Calculated properties

## O interstitial in amorphous In-Ga-Zn-O (In:Ga:Zn = 1:4:1), site geometry at q = 0: peroxide, O(1)–Ga 1.95, 2.09 Å, O(2)–Ga 1.92, 1.96 Å, E<sub>F</sub> = E<sub>C</sub>, ½O<sub>2</sub> reference
HISS results
remark: a learned potential made the glass; not checked against measurements, and a related check on crystals missed; one site in one model
formation energy (charge 0): 1.29 eV
formation energy (charge -2): -2.72 eV

## O interstitial in amorphous In-Ga-Zn-O (In:Ga:Zn = 1:3:6), at a site where it rests at charge 0 as a peroxide ion, with O bonded to Zn at 1.92 Å, Zn at 1.95 Å, Zn at 2.24 Å, and O bonded to Zn at 1.98 Å, Zn at 2.10 Å, Fermi level at the conduction band minimum, against ½O2
HISS results
remark: a learned potential made the glass; not checked against measurements, and a related check on crystals missed; a single hole may be bound too weakly; one site in one model; includes a lasting rearrangement of the glass
formation energy (charge -1): 0.28 eV

## single N-for-O substitution in an amorphous oxide with cation composition In:Ga:Zn = 3:2:1, E<sub>F</sub> = E<sub>C</sub>, μ = ½E(N<sub>2</sub>) and ½E(O<sub>2</sub>), site with original d(O–Ga) = 1.82 Å, d(O–Zn) = 1.88 Å, d(O–In) = 2.14 Å
HISS results
remark: a learned potential made the glass; not checked against measurements, and a related check on crystals missed; a single hole may be bound too weakly; one site in one model
formation energy (charge 0): 4.51 eV

## SiCl2N(CH3)2 adsorbed on Si/Ti-terminated C54-TiSi2(131) (axes a < b < c)
optB88-vdW//rev-vdW-DF2 results
remark: the same calculation in rev-vdW-DF2 missed its lab check; some starts fell apart, so it may be short-lived
formation energy (against CH4(g), NH3(g), SiH4(g), HCl(g) and H2(g)): -2.58 eV